First-principles data

| crystal | symmetry | case | method | remark | result |
|---|---|---|---|---|---|
| ILi2O6Sc | R3, No. 146 | oxygen-site vacancy, site 9b, x/a = 0.05, y/b = 0.68, z/c = 0.29 | DD-RSH-CAM | further charges may be stable | transition level ε(+/2+) measured from the VBM 3.13 eV; transition level ε(+/2+) measured down from the CBM 3.39 eV; transition level ε(0/+) measured from the VBM 3.37 eV; donor ionization energy (0/+) 3.14 eV |
| Cu2HgSe4Si | I-42m, No. 121 | (112)-oriented surface, 2 Se termination above Se, from the bulk band edges | r2SCAN meta-GGA | - | ionization energy 5.2 eV |
| BaZn2O3 | Immm | (011) surface, ending in half a plane of Ba over O | r2SCAN meta-GGA | - | surface energy σ 0.8 J m⁻² |
| Ti4CN3 | Pm-3m | (110) surface, ending in half a plane of Ti2N2 over Ti2CN | r2SCAN meta-GGA | - | surface energy σ 2.4 J m⁻² |
| Au2Te3Ti | C2/m, No. 12 | (20-1)-oriented surface, Te termination above Te and TiTe | r2SCAN+rVV10 | - | vertical relaxation of surface tellurium (negative towards the centre of the slab) 0.00 Å |
| Ca3Mn2O6 | I4/mmm | (101) surface, ending in MnO over O | r2SCAN+U | - | local magnetic moment of the topmost Mn atoms 3.10 Bohr magnetons |
| Zr2Ga3 | Fdd2 | (010) surface, ending in Zr over Ga | r2SCAN meta-GGA | - | E_vac − EF 3.1 eV |
| C | Fd-3m | Al on C's site next to S on C's site | r2SCAN meta-GGA | - | transition level ε(0/+) measured from the VBM 3.41 eV; acceptor ionization energy (-/0) 3.95 eV |
| Ga2HgSe2 | R-3m, No. 166 | (0001)-oriented surface, Se termination above Ga, from the bulk band edges | r2SCAN+rVV10 | - | ionization energy 5.4 eV |
| zinc-blende Si0.5Ge0.5 | - | boron-phosphorus pair (B_Si–P_Si), atomically ordered alloy | r2SCAN meta-GGA | B_Si–P_Si(0) can rearrange into a lower defect | E_rel (lowest found at r = 5.55 Å, q = 0, zero at the nearest pair) 0.08 eV |
| HfO4Si | I41/amd, No. 141 | tantalum substituting for silicon | r2SCAN with HSE06 band edges | further charges may be stable | transition level ε(0/+) measured from the VBM 5.18 eV; donor ionization energy (0/+) 2.06 eV; transition level ε(2-/0) measured from the VBM 6.25 eV; transition level ε(2-/0) measured down from the CBM 1.00 eV; transition level ε(3-/2-) measured from the VBM 6.75 eV; transition level ε(3-/2-) measured down from the CBM 0.50 eV |
| fluorite CaF2 | - | sodium substituting for calcium | HSE06 hybrid DFT | further charges may be stable | transition level ε(+/2+) measured from the VBM 0.15 eV; transition level ε(+/2+) measured down from the CBM 9.30 eV; transition level ε(0/+) measured from the VBM 0.26 eV; donor ionization energy (0/+) 9.19 eV; acceptor ionization energy (-/0) 1.22 eV; transition level ε(-/0) measured down from the CBM 8.23 eV |